Computed values

rearranged form of amorphous SiO2 with F, one impact of a neutral 5 eV O atom, incident along the normal, aimed at a point 0.1 Å from the highest Si atom, on a line that passes 0.89 Å from F 0.8 Å above the top and 0.10 Å from Si 0.4 Å below the top, slab at 0 K by PBEsol on r²SCAN geometries (remark: not checked against measurements; one trajectory, not a mean; a learned potential made the glass) -> lasting energy change of the relaxed slab holding the O and whatever left it, at rest, relative to the untouched slab and the free projectile -1.75 eV
clean Si(100)-p(2×2) with buckled dimers, one impact of a neutral 15 eV Ar atom, at normal incidence, aiming point 0.1 Å from the highest Si atom, line of incidence 0.10 Å from surface Si and 1.82 Å from Si at a depth of 1.4 Å, substrate at 0 K by RPBE on r²SCAN geometries (remark: not checked against measurements; not converged with the k-mesh; one trajectory, not a mean) -> post-impact energy of the relaxed slab and all species leaving it, kinetic energy excluded, with respect to the original slab and the isolated projectile 1.45 eV
fluorinated monoclinic HfO2(-111) with 18.3 F per nm², after 2.3 exchanges per nm² of O for 2 F, one impact of a neutral 25 eV Ar atom, 0° incidence, line of flight 1.32 Å from F located 1.0 Å above the top and 0.56 Å from Hf located 0.5 Å under the top, surface temperature 0 K by r²SCAN (remark: not checked against measurements; one trajectory, not a mean; too near zero to tell its sign) -> post-impact energy of the relaxed slab and all species leaving it, kinetic energy excluded, with respect to the original slab and the isolated projectile 0.11 eV
chlorine-terminated Si0.5Ge0.5 (100) in the 2×1 reconstruction with singly capped dimer atoms, one impact of a neutral 25 eV Xe atom, normal-incidence trajectory, lateral offset 0.53 Å from Cl (2.0 Å above top) and 1.22 Å from Ge (at top), T = 0 K by r²SCAN (remark: not checked against measurements; a longer run might end differently; the slab is thin for this impact; one trajectory, not a mean) -> post-impact energy of the relaxed slab and all species leaving it, kinetic energy excluded, with respect to the original slab and the isolated projectile 4.85 eV
MoS2 (monolayer), one impact of a neutral 25 eV Cl atom, incidence along the surface normal, lateral distance 1.44 Å to one S at the top and 1.89 Å to another S at the top, slab temperature 0 K by r²SCAN+rVV10 on r²SCAN geometries (remark: not checked against measurements; a longer run might end differently; one trajectory, not a mean) -> lasting energy change of the relaxed slab holding the Cl and whatever left it, at rest, relative to the untouched slab and the free projectile -0.83 eV
free monolayer of h-BN, one impact of a neutral 50 eV Ar atom, incident along the normal, aimed at a point 0.1 Å from the highest B atom, on a line that passes 0.10 Å from B at the top and 1.38 Å from N at the top, slab at 0 K by RPBE on r²SCAN geometries (remark: not checked against measurements; one trajectory, not a mean) -> post-impact energy of the relaxed slab and all species leaving it, kinetic energy excluded, with respect to the original slab and the isolated projectile 15.57 eV
rearranged form of amorphous Si3N4 with NH2 and NH, one impact of a neutral 25 eV Cl atom, incident along the normal, on a line that passes 1.12 Å from N 4.2 Å below the top and 0.41 Å from Si 5.2 Å below the top, slab at 0 K by r²SCAN (remark: not checked against measurements; one trajectory, not a mean; a learned potential made the glass) -> lasting energy change of the relaxed slab holding the Cl and whatever left it, at rest, relative to the untouched slab and the free projectile -1.19 eV